DFT results

HSE06 gives Na2SbTe4Tm (P2/m) (remark: 4f levels left out) a theoretical direct band gap of 1.68 eV, a theoretical band gap with SOC of 1.33 eV and a theoretical lowest direct bandgap including spin-orbit interaction of 1.50 eV.
HSE06 predicts that B2Ca2MnO6 (C2/m) has a theoretical direct band gap of 4.67 eV.